DFT results

r²SCAN predicts that a H–Sb defect pair (H_{i}–Sb_{Si}) in c-Si (global-minimum configuration found for each charge state) has a relaxation volume (charge 0) of 13.6 Å³, a slope of the formation energy with tensile biaxial strain in the (001) plane (charge 0) of -104 meV/%, a slope of the formation energy with tensile strain under uniaxial stress along [110] (charge 0, minimum over orientations) of -54 meV/% and a slope of the formation energy with tensile strain under uniaxial stress along [110] (charge 0, maximum over orientations) of -44 meV/%.

r2SCAN-D4/SMD//B3LYP-D4 predicts that the aqueous oxidation of the Si-Si bond of Si(OH)3-SiH3 (a cluster model of silicon) by H2O2 (3 further explicit waters, etchant at 1 mol/L, multistep oxidation) (remark: this method missed its lab check) has a Gibbs energy of the reactant complex relative to the separated reactants (25 °C) of 14.0 kJ/mol, a Gibbs energy of the first intermediate relative to the separated reactants (adduct, 25 °C) of 52.7 kJ/mol, a Gibbs energy of the second intermediate relative to the separated reactants (adduct, 25 °C) of 49.5 kJ/mol, a Gibbs energy of the third transition state relative to the separated reactants (Si-O forms, Si-Si breaks, O-O breaks and 2 H transfers, 25 °C) of 52.4 kJ/mol and a Gibbs energy of the product complex relative to the separated reactants (25 °C) of -531.0 kJ/mol.

RPBE//rev-vdW-DF2 gives the SiF2 adsorbate on the silicon-terminated (111) face of C54-structured TiSi2 already covered by 17.6 additional silicon atoms per square nanometer (A = 1.36 nm²) (remark: the same calculation in rev-vdW-DF2 missed its lab check on clean surfaces; the surface itself rearranges; the layer rearranges into a lower form than its reference; the layer has a lower arrangement that the search missed; the search may have missed a lower arrangement of the layer) an adsorption energy (negative if bound) of -2.19 eV and a change in adsorption energy from the clean surface (positive if weaker) of -0.98 eV.

harmonic transition-state theory on rev-vdW-DF2 gives the reaction CH2CH2I* → C2H4* + I* on Co(0001) (remark: this method missed its lab check on barriers; no saddle, as the path falls straight to the products; a reactant or product has no intact minimum) a log10 of the backward rate constant in s⁻¹ (300 °C, per site at unit coverages) of -4.3.

r²SCAN predicts that Mo at an interstitial site (Mo_{i}) in wurtzite AlN (P63mc) (remark: the guest may have taken a host atom's site) has a Bader charge of the Mo atom (defect charge +5) of 2.07 e and a Bader charge of the Mo atom (defect charge +4) of 1.75 e.

harmonic transition-state theory on optB88-vdW//rev-vdW-DF2 predicts that CH3CH2CHC* → CH3CHCHC* + H* on Ru(0001) (remark: the same calculation in rev-vdW-DF2 missed its lab check on barriers) has a log10 of the forward rate constant in s⁻¹ (200 °C) of 5.8, a log10 of the forward rate constant in s⁻¹ (300 °C) of 7.1, a log10 of the forward rate constant in s⁻¹ (400 °C) of 8.0 and a log10 of the backward rate constant in s⁻¹ (300 °C, per site at unit coverages) of 5.6.

transition-state theory on ωB97M-V//r2SCAN+rVV10 gives HfCl4 adsorbed on a full inhibitor layer of butanethiol (bound by BuSH + OH* → C4H9S* + H2O; 3.3 per nm²) on a-HfO2 (6.7 OH/nm²) (supercell area of 1.19 nm²) (remark: not checked against measurements; one patch of a glass that a learned potential made; with estimated vibrations) a Arrhenius activation energy of molecular desorption (250 °C) of 1.69 eV, a log10 of the rate constant of molecular desorption in s⁻¹ (150 °C) of -2.0, a log10 of the rate constant of molecular desorption in s⁻¹ (250 °C) of 1.9 and a log10 of the rate constant of molecular desorption in s⁻¹ (350 °C) of 4.5.

HSE06 ΔSCF on r2SCAN+rVV10 geometries predicts that a surface Al atom (bonded to 5 O; 1.4 Å below the adsorbate-free surface's top heavy atom) beside intact adsorbed BBr3 on hydroxylated α-Al2O3(0001), with 15.3 bridging OH per nm² (coverage 0.73 per nm²) (remark: its lab check passed, but had no case like this; a bond of the surface opens) has a core-level Al 2p3/2 binding-energy shift (relative to the substrate's own line) of 0.47 eV.

HSE06 (relaxed in HSE06) predicts that O-vacancy defect in a-In-Ga-Zn-O of metal composition In:Ga:Zn = 4:2:3 (atomic) (structure 1, 168 atoms per cell) (remark: a learned potential made the glass; not checked against measurements; the RPA puts such levels lower in energy; corrected for the glass's own relaxation) has a transition level below conduction band (+2/0, between each charge's most stable site) of -0.37 eV.

transition-state theory on r2SCAN+rVV10 predicts that the reaction GeH4(g) → GeH3* + H* (dissociative adsorption) at two bonded surface atoms (bare Ge and bare Ge) on otherwise H-passivated Si(110) surface (surface supercell of 1.25 nm²) (remark: this method missed its lab check on barriers) has a log10 of the rate constant of crossing the barrier in s⁻¹ (from the adsorbed state, 800 °C) of 8.8.

r²SCAN gives an O atom (bonded to 3 Ga; 3.58 Å from the defect) at interstitial H (charge +1; as a hydroxyl; nearest metals In at 2.7 Å, In at 2.7 Å, Ga at 2.8 Å, In at 2.8 Å and In at 2.9 Å) in In-Ga-O in the amorphous phase (In:Ga at. ratio 1:1) (remark: not checked against measurements; a learned potential made the glass; includes a lasting rearrangement of the glass; without the cell's charged background, about 0.2 eV higher per unit of positive charge; with the core hole its sign may differ) an initial-state O 1s binding-energy shift (relative to its element's mean in the defect-free film) of 0.02 eV and an initial-state O 1s binding-energy shift (relative to the same atom without the defect) of -0.13 eV.

RPBE on rev-vdW-DF2 geometries gives one Cd atom on free-standing monolayer 1H-TaS2 with two S vacancies, one in each face and as close as they can be (remark: the same calculation in r2SCAN+rVV10 missed its lab check) a binding energy (at its deepest site, against the free atom, positive if bound) of 0.79 eV, an energy relative to the free atom (at the transition state for passing through) of 1.99 eV, an energy relative to an adatom on the pristine sheet (at its deepest site) of -0.78 eV and an energy relative to an adatom on the pristine sheet (at the transition state for passing through) of 2.00 eV.

PBEsol (partly with r2SCAN force constants) + T-matrix and Boltzmann transport predicts that P at the O position (PO) in rock salt MgO (1 × 10²⁰ cm⁻³ neutral defects, each with 1 unpaired spin) (remark: the same calculation in r2SCAN missed its lab check; leaves out scattering by the defect's spin or reorientation; the change in the bonds probably reaches beyond the atoms calculated; sensitive to a small gap between the defect's levels) has a lattice thermal conductivity at 200 K of 42.6 W/(m K), a lattice thermal conductivity at 400 K of 25.9 W/(m K) and a lattice thermal conductivity at 600 K of 18.1 W/(m K).

scalar-relativistic MP2 predicts that a free pair of neutral zirconium and bismuth atoms (lowest state found, E(AB) − E(A) − E(B)) (remark: not checked against measurements) has an interaction energy (0.5 Å apart) of 3850.9 eV, an interaction energy (0.6 Å apart) of 2134.7 eV, an interaction energy (0.7 Å apart) of 1258.2 eV, an interaction energy (0.8 Å apart) of 757.9 eV, an interaction energy (0.9 Å apart) of 468.6 eV and an interaction energy (1 Å apart) of 299.9 eV.

r2SCAN + a Boltzmann size-effect model gives AuCu3-type YSn3 (J ⟂ [001] within the (110) surface plane, single crystal, Fuchs-Sondheimer-type diffuse surfaces with p = 0) (remark: not checked against measurements; its bulk resistivity comes from a calculation that missed its lab check; the phonons aren't converged) a thin-film resistivity at 295 K (5 nm thick) of 35.1 μΩ cm, a thin-film resistivity at 295 K (10 nm thick) of 31.4 μΩ cm and a thin-film resistivity at 295 K (20 nm thick) of 29.7 μΩ cm.

GGA-PBEsol predicts that BaCuBi (P63/mmc) (relaxed using the r2SCAN functional) (remark: without dispersion, so weakly bound layers or chains may lie too far apart; its Fermi surface is small, so slight doping could change this greatly; it has a gap, or nearly one, in some functional, so may be no metal) has a product ρλ of resistivity and mean free path (constant mean free path, along a) of 216 ×10⁻¹⁶ Ω m², a product ρλ of resistivity and mean free path (constant mean free path, along c) of 478 ×10⁻¹⁶ Ω m² and a product ρλ of resistivity and mean free path (constant mean free path, from the conductivity's mean over directions) of 264 ×10⁻¹⁶ Ω m².

r²SCAN predicts that a Ga atom (neighbours O at 1.83, 1.84, 1.87 and 1.90 Å; nearest metal Zn at 2.96 Å; 2.39 Å from the defect) at interstitial H (charge 0; as H on metal; nearest metals Zn at 1.8 Å, Zn at 1.8 Å, Ga at 2.4 Å, Ga at 2.7 Å and Zn at 3.0 Å) in amorphous In-Ga-Zn oxide (In:Ga:Zn = 1:3:6) (remark: a learned potential made the glass; the structure isn't a minimum in HSE06; this method's Ga and In couplings were 30 to 70% too small in two measured radicals; the isotropic part lacks core polarization; this form is never the stable one in HSE06) has an isotropic ⁶⁹Ga hyperfine coupling of -35.3 MHz, a principal ⁶⁹Ga hyperfine value (smallest in size) of -34.8 MHz, a principal ⁶⁹Ga hyperfine value (middle in size) of -35.5 MHz and a principal ⁶⁹Ga hyperfine value (largest in size) of -35.7 MHz.

rev-vdW-DF2 with HSE06 band edges predicts that interstitial Cu in rutile TiO2 (P42/mnm) (with the pure elements as reservoirs) (remark: a lower state may be missing; not checked against measurements) has a formation energy with Fermi level in mid gap of 0.94 eV and a most stable charge with Fermi level in mid gap of 2 e.

rev-vdW-DF2//r2SCAN+rVV10 predicts that the reaction Ru(C6H6)(chd) → Ru(C6H6)* + chd (Ru(C6H6)(chd) = (benzene)(1,3-cyclohexadiene)ruthenium) on amorphous Si3N4 film surface with NH2 and NH site densities of 4.3 and 4.3 nm⁻², respectively (supercell area of 1.16 nm²) (remark: r2SCAN+rVV10 missed its lab check on barriers; a lower path may exist; from a constrained structure, not a true saddle; its edge-sharing tetrahedra may be unusually reactive; one patch of a glass that a learned potential made; the slab has a lower form) has an activation barrier (from the adsorbed state) of 2.60 eV and a transition-state energy (relative to the separated reactants) of 1.81 eV.

r²SCAN gives Zn at an interstitial site (Zn_{i}) in tetragonal perovskite BaTiO3 (remark: the perfect host is probably unstable at 0 K) a Bader charge of the Zn atom (defect charge +2) of 1.23 e.

DD-PBE0 on HSE06 geometries gives a vacancy of O next to a vacancy of Si in HfSiO4 (I41/amd) (charge -3, spin 1/2, about Cs symmetry, nucleus: O with 2 Hf at 1.92 to 1.98 Å, 4.51 Å from the atom with the most spin) an isotropic ¹⁷O hyperfine coupling a of -5.16 MHz, an axial ¹⁷O hyperfine coupling b (A∥ = a + 2b) of -2.72 MHz, a quadrupole coupling eQVzz/h of ¹⁷O of 1.62 MHz and a net spin on the atom (in its Voronoi cell) of 0.037 electrons.

r²SCAN predicts that a Zn atom (with a share of the trapped electrons; neighbours O at 1.95, 2.00 and 2.14 Å; nearest metal Zn at 2.48 Å; 3.54 Å from the defect) at interstitial H (charge -1; as a hydroxyl; nearest metals Zn at 2.3 Å, In at 2.4 Å, Zn at 2.4 Å, Zn at 2.5 Å and Zn at 2.8 Å) in amorphous InGaZnO4 (remark: such values missed their lab check; a learned potential made the glass; it may ionize in a larger cell; metals trap two of the electrons, and in HSE06 such forms are almost never as stable as charge +1; includes a lasting rearrangement of the glass) has a quadrupole coupling C_Q of ⁶⁷Zn of 19.1 MHz and a field-gradient asymmetry η of 0.80.

scalar-relativistic MP2 gives an isolated pair of neutral Mn and Lu atoms (lowest electronic state found, head-on collision, by centre-of-mass energy) (remark: not checked against measurements; less sure, as one determinant describes the pair poorly; far from CCSD(T), as second order isn't enough) a distance of closest approach (at 3 eV) of 1.621 Å.

ωB97M-V/SMD//B3LYP-D4 with 12 explicit outer waters gives aqueous [CeBr(H2O)8]²⁺ (tricapped trigonal prismatic, doublet) a total intrinsic atomic orbital charge on the outer waters of 0.51 e.

LAK gives Ba2BiSb2 (Immm) (r2SCAN structure, axes a < b < c) (remark: without dispersion, so weakly bound layers or chains may lie too far apart) a product ρλ of resistivity and mean free path (constant mean free path, along a) of 36.2 ×10⁻¹⁶ Ω m², a product ρλ of resistivity and mean free path (constant mean free path, along b) of 12.8 ×10⁻¹⁶ Ω m², a product ρλ of resistivity and mean free path (constant mean free path, along c) of 249 ×10⁻¹⁶ Ω m² and a product ρλ of resistivity and mean free path (constant mean free path, from the conductivity's mean over directions) of 27.3 ×10⁻¹⁶ Ω m².

scalar-relativistic r2SCAN gives an isolated pair of neutral Ag and Pt atoms (lowest electronic state found, head-on collision, by centre-of-mass energy) (remark: not checked against measurements) a distance of closest approach (at 300 eV) of 0.984 Å, a distance of closest approach (at 1000 eV) of 0.744 Å and a distance of closest approach (at 3000 eV) of 0.548 Å.

DLPNO-CCSD(T)/CBS//B3LYP-D4 plus ωB97M-V/SMD solvation predicts that HF2⁻-induced splitting of Si(OSiH3)(OH)F-OSiH3 (SiO2 model cluster) at its Si–O bond under aqueous conditions (extra explicit waters: 3, etchant: 1 M, mechanism: associative) (remark: this method missed its lab check) has a Gibbs energy of the reactant complex relative to the separated reactants (25 °C) of 23.2 kJ/mol, a Gibbs energy of the first transition state relative to the separated reactants (Si-F forms and 2 H transfers, 25 °C) of 49.3 kJ/mol, a Gibbs energy of the intermediate relative to the separated reactants (adduct, 25 °C) of 13.1 kJ/mol, a Gibbs energy of the second transition state relative to the separated reactants (Si-O breaks and H transfer, 25 °C) of 48.4 kJ/mol and a Gibbs energy of the product complex relative to the separated reactants (25 °C) of -0.5 kJ/mol.

optB88-vdW//rev-vdW-DF2 predicts that cyclo[C(CH)CCHCHCH] adsorbed on Al/Sc-terminated Al3Sc(111) (remark: the same calculation in rev-vdW-DF2 missed its lab check) has a formation energy (against CH4(g) and H2(g)) of 6.30 eV.

r²SCAN predicts that a missing O atom (VO) in cubic Sc2O3 (Ia-3) (charge state 0) (remark: such values missed their lab check) has an initial-state O 1s binding-energy shift from the perfect crystal (mean over 4 atoms 2.7 Å from the defect's centre) of 0.06 eV, an initial-state O 1s binding-energy shift from the perfect crystal (one atom 2.8 Å from the defect's centre) of 0.05 eV, an initial-state O 1s binding-energy shift from the perfect crystal (mean over 4 atoms 3.2 Å from the defect's centre) of 0.00 eV, an initial-state O 1s binding-energy shift from the perfect crystal (one atom 3.4 Å from the defect's centre) of -0.02 eV, an initial-state O 1s binding-energy shift from the perfect crystal (one atom 3.5 Å from the defect's centre) of -0.01 eV and an initial-state O 1s binding-energy shift from the perfect crystal (one atom 3.6 Å from the defect's centre) of -0.01 eV.

rev-vdW-DF2 predicts that CH2CHCH2 on Al/Ir-terminated IrAl(110) has a net Bader charge on the adsorbate of -0.23 e, a work function change on adsorption (one adsorbate per 1.02 nm²) of -0.56 eV and a highest harmonic wavenumber of the adsorbate of 3089 cm-1.

PBEsol (partly with r2SCAN force constants) + T-matrix gives Ge at the P position (GeP) in zinc blende InP (charge state -1) (remark: not checked against measurements; the defect's scattering is probably a little low; a weak resonance can come from the cell's size) a resonant phonon-scattering frequency of 1.5 THz.

PBE0-D3(BJ) predicts that the gas-phase reaction MgCp(SiH3) → MgCp + SiH3 (remark: not checked against measurements) has a bond dissociation enthalpy at 298 K of 249.5 kJ/mol and a reaction entropy at 298 K and 1 bar of 153 J/(mol K).